| Formula | Symmetry | Case | expt. | Theory | Remark | net magnetization [μB/atom] |
|---|---|---|---|---|---|---|
| RuPd3Co2Si3 | Amm2 | - | - | LAK | - | 0.41 |
| CoPt | Amm2 | - | CoPt (tetragonal, P4/mmm): saturation moment per atom = 1.18 μB | PBEsol | - | 1.12 |
| RuF2Br2 | Cmmm | - | - | PBEsol | not the ground state | 0.40 |
| Ti4Ir2Co4NiPtAl4 | I-42m, tetragonal | [001] axis strained by +2%, remaining dimensions unchanged | - | PBEsol | - | 0.20 |
| Pt2Ni3 | Immm, orthorhombic | - | - | r2SCAN | doubtful | 0.64 |
| Co4CuIn | F-43m, cubic | - | - | LDA | - | 0.67 |
| SrMnIrAs2 | F222, orthorhombic | [001] axis strained by +1.6%, remaining dimensions unchanged | - | optPBE-vdW | - | 0.00 |
| Sc2FeRuCo4C2 | I4/mmm | - | - | SOGGA | - | 0.20 |
| CrAs2 | Pa-3, cubic | - | - | HSE06 | - | 1.07 |
| FeNi5Al | P4/mmm | - | - | LDA | not the ground state | 0.00 |
| K2MoOCl5 | I4mm | -1% uniaxial strain along [100] | - | revTPSS | - | 0.11 |
| Hf2CrSi2 | C2/m | spins alternating (010) planes | - | MS1 | - | 0.00 |